Simulation summary

Within LDA, Hf1 Pt1 S6 Ti1 [Cm] (remark: doubtful) is found to have a CBM effective mass of 0.64 m_0.
Cd3 Mg2 O6 Zn1 [P2/m] (-0.5% uniaxial deformation along [010]) was studied in r2SCAN, where its a equals 5.604 Å, its cell parameter along the b axis equals 3.171 Å, its unit-cell edge length c equals 8.020 Å, its density equals 6.377 g/cm^3, its average nearest-neighbor distance equals 2.104 Å and its distance from oxygen to the closest atom in its first coordination shell equals 1.916 Å.
Within PBEsol, Ag1 As2 Au1 Eu2 [P-6m2] (uniaxially strained by +3% along [1-100], zero transverse strain) is found to have an electronic DOS in a window of about ±0.2 eV centered on the Fermi energy of 1.507 states/eV per atom, a spin polarisation in the vicinity of the Fermi level of 96.28 %, a largest on-site spin moment of 6.578 Bohr magnetons, a strain energy of 8.216 meV atom⁻¹ and a uniaxial stress (+ tensile, − compressive) of 3.981 GPa.
Within HSE06, B3 Cr5 [I4/mcm] is found to have an electronic DOS in a window of about ±0.4 eV centered on the Fermi energy of 0.518 states/eV per atom.
Within r2SCAN, InGa3AsBi3 [Amm2] (on the lattice of InGa3AsSb3) is found to have a K0 of 65 GPa.
Within HSE06, Sn1 Ta8 [I4/mmm] is found to have a calculated band gap of 0.0 eV.
Hg2 S1 Sn1 Te2 [C2/m] was studied in MACE-MPA-0 (machine-learned potential) (remark: without LO-TO splitting), where its highest-frequency Γ mode without LO–TO splitting equals 201 cm^-1.
Co1 Nb6 [I4/mmm] (+0.75% uniaxial deformation along [001]) was studied in GFN1-xTB (tight binding), where its strain energy equals 0.467 meV atom⁻¹ and its uniaxial stress (+ tensile, − compressive) equals 0.626 GPa.
Within optB86b-vdW, Mo4NiGaS8 [F-43m] is found to have a calculated band gap of 0.0 eV.
TiNiCo2 [P4/mmm] (at 2.5 GPa) was studied in PBEsol+DMFT, where its max. long-lived d moment (PM state) equals 0.344 Bohr magnetons, its largest instantaneous d-shell moment m_inst equals 1.615 Bohr magnetons and its quasiparticle mass renormalization equals 1.614.
Cu2 S2 Se2 Ti1 Zn1 [Aem2] was studied in HSE06 (remark: doubtful: it includes the strain energy of another functional's geometry), where its ΔE vs. Fmm2 order equals 82.96 meV atom⁻¹.
Within PBEsol, TiAg [Pm-3m] is found to have an electronic DOS in a window of about ±0.2 eV centered on the Fermi energy of 0.955 states/eV per atom, a ⟨vF⟩ of 2.867 10⁵ m/s, a spin polarisation in the vicinity of the Fermi level of -2.09 % and a largest on-site spin moment of 0.751 Bohr magnetons.
Within LDA, C12H16CdN2S8 [C2/m] ((010) biaxial strain, ε = +1.6%) (remark: doubtful) is found to have a hole effective mass (harmonic mean over directions) of 3.093 m_0.
Within HSE06, Al1 Pd2 Ti1 [P63/mmc] is found to have a calculated band gap of 0.0 eV.
Mg2 O7 Zn5 [Imm2] (Imm2-type order, 29% pairs of dissimilar atoms) was studied in HSE06, where its a equals 3.238 Å, its cell parameter along the b axis equals 22.62 Å, its unit-cell edge length c equals 4.576 Å, its density equals 4.831 g/cm^3 and its average nearest-neighbor distance equals 1.977 Å.
Mn1 Te4 Ti1 [C2/m] (at a pressure of 6 GPa) was studied in rev-vdW-DF2, where its net spin moment equals 0.4 μB per atom.
Within MACE-MPA-0 (machine-learned potential), CaSnZn2O4 [Pmm2] is found to have a Hill shear modulus of 10.16 GPa, a VRH Young's modulus of 28.82 GPa, a νH of 0.417, a longitudinal wave velocity of the polycrystalline aggregate of 4.059 km s⁻¹, a shear sound speed (polycrystalline) of 1.528 km s⁻¹ and a Debye characteristic temperature from elastic data of 201.3 K.
Ba2 Co1 Mg4 Pt1 [Pm] was studied in SOGGA11 (remark: doubtful: it includes the strain energy of another functional's geometry), where its ΔEf equals -0.3 eV per atom.
Within r²SCAN+rVV10, Al3 Co4 Nb2 [P-3m1] is found to have an average volume per atom of 13 A^3/atom.
Within SevenNet-0 (machine-learned potential), B2 Ba1 O6 Sc1 [R-3] (remark: without LO-TO splitting) is found to have a highest-frequency Γ mode without LO–TO splitting of 1070 cm^-1.
octahydridosilsesquioxane (Si2O3H2) was studied in GW (G0W0@PBEsol), where its calculated Eg (direct) equals 9.185 eV and its median of the optical transition energies equals 14.75 eV.
Pd3 Ti1 [Pmmn] was studied in LDA, where its electronic DOS in a window of about ±0.2 eV centered on the Fermi energy equals 0.510 states/eV per atom.
Within r2SCAN, Ba1 Mn1 O6 Sr1 Zr1 [F-43m] (parallel (FM) spin order) is found to have an average volume per atom of 13 A^3/atom.
Within PBEsol, Ag2 Ca1 S2 [P-3m1] (at a pressure of 5 GPa) is found to have an average volume per atom of 19 A^3/atom.